When TiCaO2S (P3m1) is calculated with HSE06 hybrid DFT, the calculated band-gap energy is 2.41 eV.
When Ge2Ga2O5 (P-3m1) is calculated with DFT-LDA, the calculated band-gap energy is 0.68 eV.